DFT results

With GLLB-SC, we obtain for Ba2SrTeO6 (space group R-3) a theoretical difference between the direct and fundamental band gaps (GLLB-SC) of 0.10 eV.
Calculations on Zn2Ge3O8 (space group P4_332) with GLLB-SC yield a theoretical difference between the direct and fundamental band gaps (GLLB-SC) of 0.06 eV.